{"compound": "YScAl2N4", "space_group": "Pmm2, no. 25", "method": "PBEsol", "hole conductivity effective mass (directional harmonic mean) [m₀]": 0.418, "highest zone-center phonon frequency of the computed cell [cm^-1]": 696.1}
{"compound": "Ga4TeSeS2", "space_group": "Pm, no. 6", "method": "PBE", "hole conductivity effective mass (directional harmonic mean) [m₀]": 0.814, "shear modulus (VRH average) [GPa]": 15.23, "aggregate Young's modulus Y (VRH) [GPa]": 39.51, "highest zone-center phonon frequency of the computed cell [cm^-1]": 341.0, "excess enthalpy over a mechanical mixture of Pmn21 Ga2SeS and Pmn21 Ga2TeS [meV atom⁻¹]": 6.282, "νH": 0.297}
{"compound": "Al3PAs2", "space_group": "Imm2", "method": "PW91", "hole conductivity effective mass (directional harmonic mean) [m₀]": 0.269}
{"compound": "In3GaSe3S", "space_group": "Cm, no. 8", "method": "LDA", "hole conductivity effective mass (directional harmonic mean) [m₀]": 0.175}
{"compound": "W4Te3SSe4", "space_group": "Pm", "method": "r2SCAN", "hole conductivity effective mass (directional harmonic mean) [m₀]": 1.028}
{"compound": "Sb4Te5S", "system": "2D form", "method": "PBE+D3", "remark": "doubtful", "hole conductivity effective mass (directional harmonic mean) [m₀]": 0.638}
{"compound": "Sr2HfZrS2O4", "space_group": "I4/m, no. 87", "method": "LDA", "remark": "doubtful", "hole conductivity effective mass (directional harmonic mean) [m₀]": 3.443}
{"compound": "Ge2SnSiO8", "space_group": "Pmmm", "method": "PBE+D3", "hole conductivity effective mass (directional harmonic mean) [m₀]": 1.628, "shear modulus (VRH average) [GPa]": 120.2, "aggregate Young's modulus Y (VRH) [GPa]": 301.2}
{"compound": "Ca6N2SbAs", "space_group": "Fm-3m, no. 225", "method": "WC", "hole conductivity effective mass (directional harmonic mean) [m₀]": 0.170, "shear modulus (VRH average) [GPa]": 56.22, "aggregate Young's modulus Y (VRH) [GPa]": 130.9, "excess enthalpy over a mechanical mixture of Pm-3m Ca3NSb and Pm-3m Ca3NAs [meV atom⁻¹]": 4.628}
{"compound": "Sn2SiGeO8", "space_group": "Immm, no. 71", "method": "PBE", "hole conductivity effective mass (directional harmonic mean) [m₀]": 1.350}
{"compound": "AgNaTiO3", "space_group": "C2/c, no. 15", "method": "AM05", "hole conductivity effective mass (directional harmonic mean) [m₀]": 1.903}
{"compound": "Mg2Cd2ZnHgTe6", "space_group": "C2", "method": "r2SCAN", "hole conductivity effective mass (directional harmonic mean) [m₀]": 0.267, "shear modulus (VRH average) [GPa]": 15.13, "aggregate Young's modulus Y (VRH) [GPa]": 40.36, "highest zone-center phonon frequency of the computed cell [cm^-1]": 266.2, "excess enthalpy over a mechanical mixture of Imm2 MgCdHgTe3 and Imm2 MgCdZnTe3 [meV atom⁻¹]": -1.847, "νH": 0.334}
{"compound": "Al8N2As4SbP", "space_group": "Fmm2", "method": "r2SCAN", "hole conductivity effective mass (directional harmonic mean) [m₀]": 0.322, "excess enthalpy over a mechanical mixture of Pmm2 Al4NAs2Sb and Pmm2 Al4NAs2P [meV atom⁻¹]": 6.948}
{"compound": "Cd3PbSn2S6", "space_group": "Pm, no. 6", "method": "LDA", "hole conductivity effective mass (directional harmonic mean) [m₀]": 0.549}
{"compound": "Rb2CdI4", "space_group": "I4/mmm, no. 139", "method": "PBE+D3(BJ)", "hole conductivity effective mass (directional harmonic mean) [m₀]": 1.431}
{"compound": "Be4Zn6Se3STe6", "space_group": "Pm, no. 6", "method": "PBE", "hole conductivity effective mass (directional harmonic mean) [m₀]": 0.279}